{"formula": "MoWO6", "sg": "P4mm", "xc": "r²SCAN", "remark": "doubtful", "CBM effective mass [m_e]": 0.24}
{"formula": "MgCd3O4", "sg": "Amm2, No. 38", "xc": "PBEsol+D3", "CBM effective mass [m_e]": 0.11}
{"formula": "Ag6AsPS8", "sg": "Pm", "xc": "PBE+D3(BJ)", "CBM effective mass [m_e]": 0.18}
{"formula": "Ba2MoWO8", "sg": "I-4, No. 82", "xc": "PBE", "remark": "doubtful", "CBM effective mass [m_e]": 2.27}
{"formula": "Sn2GeSe6", "sg": "P-31m, No. 162", "case": "ultrathin sheet, 2 monolayers", "xc": "PBE+D3(BJ)", "CBM effective mass [m_e]": 0.29}
{"formula": "Pb5S4Se", "sg": "R-3m, No. 166", "xc": "PBE", "remark": "doubtful", "CBM effective mass [m_e]": 0.15}
{"formula": "HfZrS4", "sg": "P21/m", "xc": "vdW-DF", "remark": "doubtful", "CBM effective mass [m_e]": 0.62}
{"formula": "K2ReI3Cl3", "sg": "Fmm2, No. 42", "xc": "AM05", "remark": "doubtful", "CBM effective mass [m_e]": 1.12}
{"formula": "MgZnSi2O6", "sg": "R3, No. 146", "xc": "LDA", "CBM effective mass [m_e]": 0.36}
{"formula": "Sn2SiGeO8", "sg": "Imm2", "xc": "PBEsol", "CBM effective mass [m_e]": 0.23}
{"formula": "ZnCd3S3Se", "sg": "Cm, No. 8", "xc": "GLLB-SC", "CBM effective mass [m_e]": 0.16}
{"formula": "CsRb3Ba4I12", "sg": "Pm, No. 6", "xc": "PBEsol", "CBM effective mass [m_e]": 0.96}
{"formula": "ZrAsBr", "sg": "P3m1", "case": "sheet, 2 layers", "xc": "PBE+D3(BJ)", "CBM effective mass [m_e]": 1.42}
{"formula": "CdPTe3", "sg": "R-3, No. 148", "case": "ultrathin sheet, 2 monolayers", "xc": "rev-vdW-DF2", "CBM effective mass [m_e]": 0.11}
{"formula": "Zr2GeSi3N8", "sg": "R3m, No. 160", "xc": "GLLB-SC", "CBM effective mass [m_e]": 0.24}
{"formula": "Mg2CdZnO4", "sg": "Pm", "xc": "LDA", "CBM effective mass [m_e]": 0.25}
{"formula": "SnSi7C8", "sg": "F-43m, No. 216", "xc": "LDA", "CBM effective mass [m_e]": 0.38}
{"formula": "TaAsO5", "sg": "P4/nmm, No. 129", "xc": "LDA", "CBM effective mass [m_e]": 0.66}
{"formula": "Al3In2BN6", "sg": "P1, No. 1", "xc": "PBE+D3(BJ)", "CBM effective mass [m_e]": 0.30}
{"formula": "LaScTaNbO8", "sg": "C2", "xc": "PBEsol", "remark": "doubtful", "CBM effective mass [m_e]": 2.17}
{"formula": "Sr4H7F", "sg": "P-43m, No. 215", "xc": "PBE+D3(BJ)", "CBM effective mass [m_e]": 0.56}
{"formula": "CdCl2", "sg": "R-3m, No. 166", "case": "ultrathin sheet, 1-layer", "xc": "r²SCAN+D3(BJ)", "CBM effective mass [m_e]": 0.47}
{"formula": "TiZrO4", "sg": "P2_1/c, No. 14", "xc": "LAK", "CBM effective mass [m_e]": 1.09}
{"formula": "As2Se3", "sg": "P2_1/c, No. 14", "case": "ultrathin sheet, 1-layer", "xc": "LDA", "CBM effective mass [m_e]": 0.94}
{"formula": "SnO", "sg": "Pmn2_1, No. 31", "case": "ultrathin sheet, 1-layer", "xc": "LDA", "remark": "doubtful: it relaxed to a cell whose proportions differ from the given one's by over 8%", "CBM effective mass [m_e]": 0.39}
{"formula": "W2MoS4Se2", "sg": "Cm, No. 8", "xc": "r²SCAN+rVV10", "CBM effective mass [m_e]": 0.59}
{"formula": "GeSiP2", "sg": "Cm, No. 8", "xc": "PBE+D3", "remark": "doubtful", "CBM effective mass [m_e]": 0.31}
{"formula": "In3Al2As5", "sg": "Imm2", "xc": "PBE+D3", "CBM effective mass [m_e]": 0.05}
{"formula": "AgCu3O2", "sg": "Cmce", "xc": "PBEsol", "CBM effective mass [m_e]": 0.89}
{"formula": "Al4As3P", "sg": "Cm, No. 8", "xc": "r²SCAN", "remark": "doubtful", "CBM effective mass [m_e]": 0.32}
{"formula": "Na2AgIn3S6", "sg": "C2/m, No. 12", "xc": "r²SCAN+D4", "remark": "doubtful", "CBM effective mass [m_e]": 0.40}
{"formula": "KNa2SbS4", "sg": "I-42m", "xc": "AM05", "remark": "doubtful", "CBM effective mass [m_e]": 0.86}